First-principles data

r2SCAN predicts that orthorhombic cobalt sulfarsenide (Pbca) has a bulk modulus of 143 GPa.

r2SCAN predicts that monoclinic HfAl2BeN4 (Pc) has a bulk modulus of 181 GPa.

r2SCAN gives tetragonal Ag3Mn (I4/mmm) a bulk modulus of 101 GPa.

r2SCAN predicts that monoclinic Ni3SiO5 (C2/m) has a bulk modulus of 183 GPa.